Computed values

[TASK] B on Si's site near the interface of SiO2 on Si0.75Ge0.25(001) strained to Si, 3.5 Å into the Si0.75Ge0.25 from interface 1 (remark: one site in one model; shallow levels aren't counted): charge state stable throughout the band gap of Si0.75Ge0.25 = -1 e
[DFT (r2SCAN)] In-Ga-O in the amorphous phase (In:Ga at. ratio 2:1), O atom (bonded to 3 In and 1 Ga; 3.56 Å from the defect) at two interstitial H from a split H2 (charge 0; as one H on metal and a hydroxyl; the metals nearest to either H are In at 1.8 Å, Ga at 2.6 Å, In at 2.7 Å, In at 2.7 Å and In at 2.8 Å) (remark: not checked against measurements; a learned potential made the glass; with the core hole its sign may differ): initial-state chemical shift of the O 1s binding energy from its mean in the defect-free film = 0.12 eV, initial-state O 1s core-level binding energy shift relative to the same atom in the defect-free structure = -0.06 eV